DFT results

r²SCAN run on Ti2N2O (No. 36) finished: static dielectric constant = 11.3